Within PBEsol, a (101)-oriented CuZrHf4 surface (P4/mmm) (d_slab = 12.1 Å) is found to have a N(E) within ~0.2 eV of E_F of 0.991 states/eV per atom. Within BEEF-vdW, neutral V_{Ti} (next to 3 C) in Ti3CAsN (P-3m1) (48-atom supercell, elemental reference states) (remark: doubtful: it includes the strain energy of another functional's geometry) is found to have a formation energy E_f of 4.8 eV. Within PBEsol, neutral Ti_{Hg} in CdHg2Ti (P4/mmm) (32-atom simulation cell) is found to have a N(E) within ~0.4 eV of E_F of 0.881 states/eV per atom, a total spin magnetic moment of the cell of 0.000 μ_B, a largest local magnetic moment (spin contribution) of 0.000 μ_B and a spin polarization ratio near the Fermi energy of -1.87 %. Ti2NbIn (P4/mmm) was studied in r2SCAN+SOC, where its N(E) within ~0.2 eV of E_F equals 0.951 states/eV per atom and its average Fermi velocity equals 3.397 10⁵ m/s. Lu substituting for Y in YTeBr (Pmmn) (1 in 8) was studied in M06-SX, where its calculated max. energy gap near E_F equals 2.144 eV and its calculated gap between the highest occupied and lowest unoccupied levels equals 2.144 eV. Within HSEsol, an atomically thin sheet of ordered W0.2Mo0.8Se2 (Cm) (number of layers: 1) is found to have an IP of 5.7 eV. Within revPBE0, neutral V_{Te} (next to 3 Bi) in Ge2Bi2STe4 (R3m) (36-atom simulation cell) is found to have a calculated max. energy gap near E_F of 0.795 eV and a calculated gap between the highest occupied and lowest unoccupied levels of 0.795 eV. Y6Pd3In22Sn2 (P1) (close pair) was studied in PBEsol, where its N(E) within ~0.4 eV of E_F equals 0.393 states/eV per atom and its energy of the pair relative to the two isolated defects equals 0.125 eV.